DFT results

## AbbA BcA SnSSe/GaSe bilayer, SnSSe on top with its Se plane facing GaSe, then Sn, then S, sites lettered from the bottom, anions in capitals, strained to a common lattice
LDA results
remark: not checked against measurements
van der Waals gap (distance between facing atomic planes): 3.030 Å
out-of-plane potential difference (top minus bottom, in vacuum): -391.8 mV
wavenumber of the rigid-layer shear mode: 15.4 cm⁻¹
rigid-layer LBM frequency: 28.6 cm⁻¹

## bilayer of BiTeBr (Te-Bi-Br from the bottom) on BiTeBr (Br-Bi-Te from the bottom) in AcB CaB stacking, sites lettered from the bottom, anions in capitals
rev-vdW-DF2 results
remark: not checked against measurements; sensitive to the choice of valence shells
van der Waals gap (distance between facing atomic planes): 3.125 Å

## 2-QL In2S3 film (α-In2Se3 prototype) with AbBcA–BaCcB stacking and an octahedral–octahedral interface, under a vertical pressure of 4 GPa, sites lettered from the bottom, anions in capitals
optB86b-vdW results
remark: not checked against measurements; a layer's own planes slip at some shifts, so it may keep its form only by symmetry
van der Waals gap (distance between facing atomic planes): 2.467 Å
out-of-plane potential difference (top minus bottom, in vacuum): 25.0 mV
wavenumber of the rigid-layer shear mode: 26.3 cm⁻¹
rigid-layer LBM frequency: 44.6 cm⁻¹
avg. ESP at upper-layer atoms minus avg. ESP at lower-layer atoms: 23.9 mV

## AcBbA BcCaB-stacked bilayer Ga2Te3 (α-In2Se3 structure) with the tetrahedral sides facing each other, sites lettered from the bottom, anions in capitals
optB86b-vdW results
remark: not checked against measurements; rough, as the gap is nearly or fully closed; a layer's own planes slip at some shifts, so it may keep its form only by symmetry; sensitive to the choice of valence shells
van der Waals gap (distance between facing atomic planes): 3.392 Å